With DFT-HSE06, we obtain for trigonal Rb4TiPtCl12 in P-3m1 a theoretical smallest direct gap of 3.282 eV. With PBE+D3(BJ), we obtain for monoclinic LiBi8InTe14 in P2/m (-4.5% [010] uniaxial strain) an energy relative to the unstrained cell of 10.48 meV/atom and a uniaxial stress, positive in tension of -2.231 GPa. With DFT-PBEsol, we obtain for HfZr2SnS8 in I-4 (at 4 GPa) a theoretical smallest direct gap of 1.040 eV. With PET-OMat-S (machine-learned potential), we obtain for rhombohedral Al2NP in R3m (-0.8% [1-100] uniaxial strain) (remark: without LO-TO splitting) a highest zone-center phonon of 635 cm⁻¹. With DFT-PBE, we obtain for orthorhombic HgGeSe2 in Pmn2_1 ((001) in-plane biaxial strain of +2.4%, no out-of-plane cell relaxation) (remark: doubtful: it relaxed to a cell whose proportions differ from the given one's by over 8%) an energy relative to the unstrained cell of 2.974 meV/atom and a mean in-plane stress, positive in tension of 0.836 GPa. With DFT-PBE, we obtain for rhombohedral Ga2PAs in R3m (R3m ordered phase, 38% dissimilar pairs) an energy relative to the R3m order with 25% unlike pairs of 0.064 meV/atom. Calculations on orthorhombic Cu6AlGe in Pmm2 with vdW-DF-cx yield a formation energy of -0.10 eV per atom. Calculations on orthorhombic AlB3N2As2 in Pmm2 with DFT (LDA) yield an electron effective mass of 0.43 electron masses. With PET-MAD-S 1.6 (machine-learned potential), we obtain for orthorhombic Hf2ZrRuN4 in Pmmm ((001) in-plane biaxial strain of +1.6%, no out-of-plane cell relaxation) an energy relative to the unstrained cell of 9.917 meV/atom and a mean in-plane stress, positive in tension of 8.570 GPa. Calculations on WMoGe2Si2 in C2/m (-1.5% biaxial strain in the (010) plane) with DFT-PBE yield a density of states within about 0.2 eV of the Fermi level of 0.123 states/eV per atom. With rev-vdW-DF2, we obtain for rhombohedral MnFeBr6 in R3 (biaxially strained by +2.4% in the (0001) plane) a largest spin moment on one atom of 3.590 μB, an energy relative to the unstrained cell of 4.598 meV/atom and a mean in-plane stress, positive in tension of 1.163 GPa. With DFT-r2SCAN, we obtain for ScAgTi2O6 in I-42m a hole mass (harmonic mean over directions) of 1.750 m_e. With DFT-PBEsol, we obtain for epsilon-Ti2N (+1.5% [100] uniaxial strain) a density of states within about 0.2 eV of the Fermi level of 0.493 states/eV per atom. With PBE+D3(BJ), we obtain for monoclinic Zn2InAl3O8 in Cm (biaxially strained by -4.5% in the (100) plane) a theoretical smallest direct gap of 2.189 eV. With DFT (LDA), we obtain for orthorhombic Ag3Cu3Sn2 in Pmm2 a volume of 15.6 Å³ per atom. Calculations on trigonal Ga2AlAs3 in P3m1 (+2% [11-20] uniaxial strain) with MACE-MPA-0 (machine-learned potential) (remark: without LO-TO splitting) yield a highest zone-center phonon of 331 cm⁻¹.